DFT results

formula  symmetry  case  functional  remark  formation energy from the elements [eV atom⁻¹]  experimental value
IrTiSi2  P21/m  -  PET-OMat-S (machine-learned potential)  -  -0.6  -
tetradymite-type Sb2SeTe2  R-3m  ultrathin sheet, thickness 1 layer  PET-OMAD-S+D3(BJ) (machine-learned potential)  -  0.0  -
Nb2TaC3  I4/mmm  -  MACE-MPA-0 (machine-learned potential)  -  -0.6  -
Ni4Pt  C2/m  -  PBEsol  -  0.0  -
Sc4Se2Te3S  -  ultrathin sheet  PBEsol  -  -1.4  -
Sn2SiGeO8  Immm  -  rSCAN  doubtful: it includes the strain energy of another functional's geometry  -2.1  -
Nb5TaS4O4  Pm  -  PBE  -  -1.5  -
GaTeCl  Pnnm  -  LDA  doubtful: it includes the strain energy of another functional's geometry  -0.8  -
In3PAs2  Imm2  -  PBE  -  -0.2  -
ordered Hf0.8Zr0.2N  I4/mmm  -  LDA  doubtful: it includes the strain energy of another functional's geometry  -2.4  -
Ta2Li16P8O  R-3  -  MACE-MPA-0 (machine-learned potential)  -  -0.8  -
rock-salt ZrC  Fm-3m  -  PBEsol  -  -0.9  formation enthalpy -47.7 kcal/mol (cubic)
InB2N3  R-3c  -  LDA  doubtful: it includes the strain energy of another functional's geometry  -0.9  -
TiO2(B)  C2/m  -  PBEsol  -  -3.1  TiO2 (phase not stated): formation enthalpy -944.7 kJ/mol, or -3.264 eV/atom (298 K)
ScYB4  Immm  -  revPBE  doubtful: it includes the strain energy of another functional's geometry  -0.6  -
ZnAg4MgLi2  R-3m  -  PET-OMAD-S (machine-learned potential)  -  -0.2  -
In6As3Sb2P  P31m  -  PBE  doubtful: it includes the strain energy of another functional's geometry  -0.2  -
AgBa2Sb  Fm-3m  -  PET-MAD-S 1.6 (machine-learned potential)  -  -0.9  -
K6Cl5Br  C2/m  -  PBEsol  -  -2.0  -
ordered In0.75Ga0.25Se  Pm  -  LDA  doubtful: it includes the strain energy of another functional's geometry  -0.5  -
GaAl2In3S3Se3  Cm  -  r²SCAN+rVV10  doubtful: it includes the strain energy of another functional's geometry  -0.8  -
pyrite-type MgF2  -  -  PBEsol  -  -3.5  MgF2 (sellaite, P42/mnm): formation enthalpy -1102 kJ/mol (298 K)
Ta3CP2  R32  -  r²SCAN  -  -0.6  -
NbCuO3  R-3c  -  PBEsol  -  -2.0  -
GeSn4SiN8  Pm  -  PET-OMAD-S (machine-learned potential)  -  0.0  -
ZrHfSr2O6  P21/c  -  PBE  -  -3.3  -
ordered Sb2Se0.75S2.25  Pm  -  PBE+D3(BJ)  -  -0.4  -
Si6GeC3Sn2  Cm  -  rev-vdW-DF2  -  0.4  -
PbLi3KO4  P-1  -  r²SCAN+rVV10  -  -1.7  -
AlCu2Au  Pmmm  -  vdW-DF2  doubtful: it relaxed to a cell whose proportions differ from the given one's by over 8%  -0.2  -
GeCSi6  Cm  -  PET-OMat-S (machine-learned potential)  -  0.2  -
MoCrO6  Pm  -  PBE+D3(BJ)  -  -1.8  -